Computed values

When Al$_{2}$PAs (R3m) ((0001) biaxial strain, ε = +2.4%) is calculated with PET-MAD-S 1.6 (machine-learned potential) (remark: without LO-TO splitting), the ω$_{max}$(Γ) is 406 cm^-1.
When Sn$_{2}$GeSi$_{5}$ (Cmm2) is calculated with PET-OMAD-S (machine-learned potential) (remark: without LO-TO splitting), the ω$_{max}$(Γ) is 451 cm^-1.
When HfSiC$_{2}$ (P6$_{3}$mc) ((10$\bar{1}$0) biaxial strain, ε = +1.5%) is calculated with DFT-PBEsol (remark: without LO-TO splitting), the ω$_{max}$(Γ) is 817 cm^-1.
We ran PBE+D3 on SnSiO$_{4}$ (Cmmm) ((001) biaxial strain, ε = +1%) (remark: without LO-TO splitting) and found that its ω$_{max}$(Γ) is 784 cm^-1.